Compound & Symmetry & Case & Functional & Remark & Result \\
\hline
rhombohedral YOF & - & $\mathrm{Se_{O}}$ defect & r2SCAN with HSE06 band edges & a further charge may be stable & maximum stable charge state 6 e \\
ordered Mg$_{0.25}$Zn$_{0.75}$Se & P$\bar{4}$3m, #215 & $\mathrm{Ag_{i}}$ defect, ordered phase of the alloy & DD-RSH-CAM & a lower state may be missing; this method missed its lab check & maximum stable charge state 1 e; minimum stable charge state 0.00 e \\
GaAl3P4 & P-43m & Hf on Al's site, an ordered alloy & r2SCAN with HSE06 band edges & a further charge may be stable; this method missed its lab check & maximum stable charge state 1 e; minimum stable charge state 0.00 e \\
stibnite Sb2S3 & Pnma & Sn on S's site, on the 4c site with 3 Sb neighbours at a mean 2.75 Å & DD-RSH-CAM & a charge may not be stable; a further charge may be stable & maximum stable charge state 6 e \\
ordered AlSb$_{0.125}$As$_{0.875}$ & F$\bar{4}$3m, #216 & $\mathrm{Nb_{Al}}$ defect, ordered alloy, 16e Wyckoff site, 4-fold As coordination, average bond length 2.48 Å & r2SCAN with HSE06 band edges & a charge may not be stable & maximum stable charge state 2 e \\
rhombohedral LaAlO3 & R-3c & In on Al's site & DD-RSH-CAM & a charge may not be stable; a further charge may be stable & maximum stable charge state 1 e \\
rutile GeO$_2$ & P4$_2$/mnm, #136 & $\mathrm{Li_{Ge}}$ defect & DD-RSH-CAM & a further charge may be stable & maximum stable charge state 1 e; minimum stable charge state -3 e \\
inverse spinel Zn$_2$SnO$_4$ & P4$_1$22, #91 & $\mathrm{Y_{Sn}}$ defect & DD-RSH-CAM & a further charge may be stable; this method missed its lab check & maximum stable charge state 1 e; minimum stable charge state -1 e \\
ordered ZnSe$_{0.25}$S$_{0.75}$ & P$\bar{4}$3m, #215 & $\mathrm{Ni_{i}}$ defect, ordered phase of the alloy & r2SCAN with HSE06 band edges & a lower state may be missing & maximum stable charge state 2 e; minimum stable charge state 0.00 e \\
HfZrO4 & Cmmm & Be on Zr's site & HSE06 hybrid DFT & - & maximum stable charge state 3 e; minimum stable charge state -2 e \\
As$_2$Se$_3$ & C2/m, #12 & $\mathrm{K_{As}}$ defect, 4i Wyckoff site, 3 Se neighbours, mean distance 2.47 Å & DD-RSH-CAM & a further charge may be stable; this method missed its lab check & maximum stable charge state 0.00 e; minimum stable charge state -2 e \\
rhombohedral Bi$_2$Se$_3$ & - & $\mathrm{Na_{i}}$ defect & r2SCAN+rVV10 with HSE06 band edges & a lower state may be missing; this method missed its lab check & maximum stable charge state 1 e; minimum stable charge state 0.00 e \\